Q: What does B3LYP-D4/C-PCM give for transition state 2 of the aqueous-phase In(OH)F(H<sub>2</sub>O)-NHIn(OH)<sub>2</sub>(H<sub>2</sub>O) + HCl reaction (In–N scission, cluster model of InN) (3 further explicit waters, etchant at 1 mol/L, its parts already together, a path on which the metal first binds the new group; at this point: In-N breaks and H transfer)?
A: The length of the In–N bond to the leaving group is 2.971 angstrom and the modulus of the imaginary frequency ω<sub>i</sub> is 144 cm-1.